Simulation summary

compound, case, theory, remark, "d_min(O–Ru), adsorbate O to surface Ru [Å]", max. C-H bond length (adsorbate) [Å], carbon–oxygen bond length in the adsorbate [Å]
CH3O on C2H5-precovered Ru(10-15) (5.9 C2H5/nm²), 1.35 nm² cell, rev-vdW-DF2, "the layer rearranges into a higher form than its reference, and a lower one may exist; the layer has a lower arrangement that the search missed; the search may have missed a lower arrangement of the layer", 2.08, 1.11, 1.42